Simulation summary

Rh-Cu-Al compound RhCuAl₂ in P4/mmm, (001) plane strained biaxially by +1% by DFT-PBEsol (remark: without LO-TO splitting) => ω_max(Γ) 369 cm^-1
BN, sheet, +1.6% biaxial strain in its plane by DFT-PBE (remark: without LO-TO splitting) => ω_max(Γ) 1255 cm^-1
ordered Mg₀.₅Zn₀.₅Se in R-3m, pressure: 1.5 GPa by PET-MAD-S 1.6 (machine-learned potential) (remark: without LO-TO splitting) => ω_max(Γ) 283 cm^-1
Ti3Al in P63/mmc, -2.25% biaxial strain in the (0001) plane, other dimensions held by DFT-r2SCAN (remark: without LO-TO splitting) => ω_max(Γ) 350 cm^-1